{"compound": "baddeleyite-type HfO2", "system": "(Sc_Hf–Y_Hf) defect complex, charge -1, spin 1/2, about C1 symmetry, nucleus: Hf with 7 O at 2.03 to 2.22 Å, 2.22 Å from the atom with the most spin", "method": "r2SCAN on HSE06 geometries", "remark": "this charge is never the stable one", "net spin within the atom's Voronoi cell [electrons]": -0.011}